First-principles data

Calculations on the gas-phase proton-transfer reaction HfCl4 + CH3CH2OH → Hf(CH3CH2O)Cl3 + HCl with ωB97M-V//ωB97X-D3(BJ) (remark: this method missed its lab check on activation energies) yield an enthalpy of activation at 298 K (singlet pathway, from separated reactants) of -7.4 kJ mol⁻¹.
Calculations on the ligand-exchange pathway from NbI5 + SiH2Cl2 to NbHI4 + SiHCl2I in the gas phase with r2SCAN-D4//ωB97X-D3(BJ) (remark: not checked against measurements) yield an enthalpy of activation at 298 K (singlet pathway, from separated reactants) of 64.3 kJ mol⁻¹.
With ωB97M-V//ωB97X-D3(BJ), we obtain for the gas-phase proton-transfer reaction Nb(CH3O)2Cl3 + CH3OH → Nb(CH3O)3Cl2 + HCl (remark: this method missed its lab check on activation energies) an enthalpy of activation at 298 K (singlet pathway, from separated reactants) of -7.1 kJ mol⁻¹.
With ωB97M-V//ωB97X-D3(BJ), we obtain for the gas-phase protolysis SiH2Br2 + H2 → SiH3Br + HBr (remark: this method missed its lab check on activation energies) an enthalpy of activation at 298 K (singlet pathway, from separated reactants) of 209.5 kJ mol⁻¹.
With PW6B95-D3(BJ)//ωB97X-D3(BJ), we obtain for the gas-phase oxidative addition Rh(EtCp) + HF → RhH(EtCp)F (remark: the same calculation in ωB97M-V missed its lab check on activation energies) an activation enthalpy at 298 K relative to the separated reactants on the triplet surface of 40.2 kJ mol⁻¹.
With PW6B95-D3(BJ)//ωB97X-D3(BJ), we obtain for the gas-phase ligand exchange MoH2(EtCp)2 + AlH3 → MoH3(EtCp) + AlH2(EtCp) (remark: not checked against measurements; the saddle lies below the separated products) an activation enthalpy at 298 K relative to the separated reactants on the triplet surface of 91.4 kJ mol⁻¹.
With r2SCAN-D4//ωB97X-D3(BJ), we obtain for the gas-phase proton-transfer reaction WO(CH3O)F3 + CH3OH → WO(CH3O)2F2 + HF (remark: the same calculation in ωB97M-V missed its lab check on activation energies; the saddle lies below the separated products) an enthalpy of activation at 298 K (singlet pathway, from separated reactants) of -18.7 kJ mol⁻¹.
With r2SCAN-D4//ωB97X-D3(BJ), we obtain for the gas-phase oxygen transfer Rh(C2H4)2(acac) + N2O → RhO(C2H4)2(acac) + N2 (acac: acetylacetonate) (remark: the same calculation in ωB97M-V missed its lab check on activation energies; spin-contaminated; a far lower saddle may exist) an enthalpy of activation at 298 K (singlet pathway, from separated reactants) of 140.8 kJ mol⁻¹.
Calculations on the ligand-exchange pathway from MoF6 + In(CH3)3 to Mo(CH3)F5 + In(CH3)2F in the gas phase with r2SCAN-D4//ωB97X-D3(BJ) (ωB97X-V for some structures) (remark: not checked against measurements; the saddle lies below the separated products) yield an enthalpy of activation at 298 K (singlet pathway, from separated reactants) of 14.8 kJ mol⁻¹.
Calculations on the gas-phase protolysis NiCp2 + CH3SH → Ni(CH3S)Cp + CpH with ωB97M-V//ωB97X-D3(BJ) (remark: this method missed its lab check on activation energies) yield an activation enthalpy at 298 K relative to the separated reactants on the triplet surface of 75.2 kJ mol⁻¹.
Calculations on gas-phase abstraction from Ga(C2H5)3 by CH3 to form Ga(CH3CH)(C2H5)2 and CH4 with PBE0-D3(BJ)//ωB97X-D3(BJ) (remark: the same calculation in ωB97M-V missed its lab check on activation energies) yield a ΔH‡ (298 K, doublet path, vs. separated reactants) of 22.3 kJ mol⁻¹.
Calculations on gas-phase abstraction from SiCl(CH3)3 by GeH3 to form Si(CH3)3 and GeH3Cl with ωB97M-V//ωB97X-D3(BJ) (remark: this method missed its lab check on activation energies) yield a ΔH‡ (298 K, doublet path, vs. separated reactants) of 118.0 kJ mol⁻¹.
With PW6B95-D3(BJ)//ωB97X-D3(BJ), we obtain for the gas-phase reaction WO2Cl2 + HN(CH3)2 → WO2(N(CH3)2)Cl + HCl (remark: the same calculation in ωB97M-V missed its lab check on activation energies) an enthalpy of activation at 298 K (singlet pathway, from separated reactants) of 40.4 kJ mol⁻¹.
With ωB97M-V//ωB97X-D3(BJ), we obtain for the gas-phase oxidative addition Cu(hfac) + N2H4 → Cu(hfac)(NH2)2 (hfac: hexafluoroacetylacetonate) (remark: this method missed its lab check on activation energies; spin-contaminated) an enthalpy of activation at 298 K (singlet pathway, from separated reactants) of 33.9 kJ mol⁻¹.
Calculations on the gas-phase abstraction Rh(EtCp)(cod) + CH3 → Rh(cyclo[C(CHCH3)CHCHCHCH])(cod) + CH4 (cod: 1,5-cyclooctadiene) with PW6B95-D3(BJ)//ωB97X-D3(BJ) (remark: the same calculation in ωB97M-V missed its lab check on activation energies) yield a ΔH‡ (298 K, doublet path, vs. separated reactants) of 27.7 kJ mol⁻¹.
Calculations on the vapor-phase conversion of W(CO)5 into WH(SH)(CO)5 via H2S oxidative addition with r2SCAN-D4//ωB97X-D3(BJ) (remark: the same calculation in ωB97M-V missed its lab check on activation energies) yield an enthalpy of activation at 298 K (singlet pathway, from separated reactants) of -23.9 kJ mol⁻¹.
With PW6B95-D3(BJ)//ωB97X-D3(BJ), we obtain for the gas-phase reaction MoCp2 + Si(OH)(OSiH3)3 → MoH(OSi(OSiH3)3)Cp2 (second reactant: a molecular model of a lone silanol; surface modeled: silica) (remark: not checked against measurements) an activation enthalpy at 298 K relative to the separated reactants on the triplet surface of 61.8 kJ mol⁻¹.
Calculations on the gas-phase ligand exchange SiHCl(CH3)2 + SiH4 → SiH2ClCH3 + SiH3CH3 with r2SCAN-D4//ωB97X-D3(BJ) (remark: not checked against measurements) yield an enthalpy of activation at 298 K (singlet pathway, from separated reactants) of 261.2 kJ mol⁻¹.
Calculations on the ligand-exchange pathway from WO2Cl2 + SiH(CH3)3 to WH(O)2Cl + SiCl(CH3)3 in the gas phase with CCSD(T)//ωB97X-D3(BJ) (remark: not checked against measurements; its basis overbinds saddles with such heavy atoms, so the barrier is probably too low) yield an enthalpy of activation at 298 K (singlet pathway, from separated reactants) of 72.7 kJ mol⁻¹.
Calculations on gas-phase abstraction from Pt(CH3)2(CO)2 by OH to form Pt(CH2)(CH3)(CO)2 and H2O with PW6B95-D3(BJ)//ωB97X-D3(BJ) (remark: the same calculation in ωB97M-V missed its lab check on activation energies) yield a ΔH‡ (298 K, doublet path, vs. separated reactants) of -13.0 kJ mol⁻¹.
Calculations on the gas-phase proton-transfer reaction SiH2I2 + CH3CH(CH3)OH → SiH2IOCH(CH3)2 + HI with ωB97M-V//ωB97X-D3(BJ) (remark: this method missed its lab check on activation energies) yield an enthalpy of activation at 298 K (singlet pathway, from separated reactants) of 11.0 kJ mol⁻¹.
Calculations on the ligand-exchange pathway from B(CH3)3 + SiCl(CH3)3 to BCl(CH3)2 + Si(CH3)4 in the gas phase with PBE0-D3(BJ)//ωB97X-D3(BJ) (remark: not checked against measurements) yield an enthalpy of activation at 298 K (singlet pathway, from separated reactants) of 171.8 kJ mol⁻¹.
With ωB97M-V//ωB97X-D3(BJ), we obtain for the gas-phase proton-transfer reaction SnClF3 + HF → SnF4 + HCl (remark: this method missed its lab check on activation energies) an enthalpy of activation at 298 K (singlet pathway, from separated reactants) of 47.4 kJ mol⁻¹.
With CCSD(T)//ωB97X-D3(BJ), we obtain for the gas-phase proton-transfer reaction WO(OH)3F + H2O → WO(OH)4 + HF (remark: the same calculation in ωB97M-V missed its lab check on activation energies; the saddle lies below the separated products; its basis overbinds saddles with such heavy atoms, so the barrier is probably too low) an enthalpy of activation at 298 K (singlet pathway, from separated reactants) of 8.9 kJ mol⁻¹.
With PBE0-D3(BJ), we obtain for the gas-phase reaction CH2CHNCCH2 → CH2CNH + C2H2 (remark: the same calculation in ωB97M-V missed its lab check on main-group barriers) a transition-state enthalpy relative to reactants at 298 K, one step of 358.9 kJ mol⁻¹ and an entropy change on activation at 298 K and 1 bar, one step of 23 J/(mol K).
With PW6B95-D3(BJ)//ωB97X-D3(BJ), we obtain for the gas-phase proton-transfer reaction Ta(CH3O)2I3 + CH3OH → Ta(CH3O)3I2 + HI (remark: the same calculation in ωB97M-V missed its lab check on activation energies) an enthalpy of activation at 298 K (singlet pathway, from separated reactants) of 3.1 kJ mol⁻¹.
Calculations on the gas-phase reaction Co(acac)2 + O → Co(CH3C(O)CHC(CH2)O)(acac) + OH (acac: acetylacetonate) with r2SCAN-D4//ωB97X-D3(BJ) (remark: the same calculation in ωB97M-V missed its lab check on activation energies; the saddle lies below the separated products) yield a ΔH‡(298 K) from separated reactants on the quartet surface of -133.3 kJ mol⁻¹.
With r2SCAN-D4//ωB97X-D3(BJ), we obtain for the gas-phase oxidative addition Ru(CH3)Cp(CO) + CH3CH2I → Ru(C2H5)(CH3)CpI(CO) (remark: the same calculation in ωB97M-V missed its lab check on activation energies; backside and radical paths weren't searched) an enthalpy of activation at 298 K (singlet pathway, from separated reactants) of 17.0 kJ mol⁻¹.
Calculations on the gas-phase proton-transfer reaction Si(NH2)(OCH3)3 + NH3 → Si(NH2)2(OCH3)2 + CH3OH with PW6B95-D3(BJ)//ωB97X-D3(BJ) (remark: the same calculation in ωB97M-V missed its lab check on activation energies) yield an enthalpy of activation at 298 K (singlet pathway, from separated reactants) of 102.8 kJ mol⁻¹.
With PW6B95-D3(BJ)//ωB97X-D3(BJ), we obtain for the gas-phase insertion MoCp2Cl2 + SiCl2 → Mo(SiCl3)Cp2Cl (remark: the same calculation in ωB97M-V missed its lab check on activation energies; spin-contaminated) an enthalpy of activation at 298 K (singlet pathway, from separated reactants) of -10.7 kJ mol⁻¹.
With PBE0-D3(BJ)//ωB97X-D3(BJ), we obtain for the gas-phase proton-transfer reaction SiCl2F2 + HF → SiClF3 + HCl (remark: the same calculation in ωB97M-V missed its lab check on activation energies) an enthalpy of activation at 298 K (singlet pathway, from separated reactants) of 98.2 kJ mol⁻¹.
With PBE0-D3(BJ)//ωB97X-D3(BJ), we obtain for the gas-phase abstraction Mo((CH3)3CN)2Cl2 + OH → Mo(CH3C(CH2)(CH3)N)((CH3)3CN)Cl2 + H2O (remark: the same calculation in ωB97M-V missed its lab check on activation energies) a ΔH‡ (298 K, doublet path, vs. separated reactants) of -22.6 kJ mol⁻¹.